{"compound": "IrSn2Si", "space_group": "P21/c, no. 14", "method": "r²SCAN", "volume [Å³/atom]": 20.4}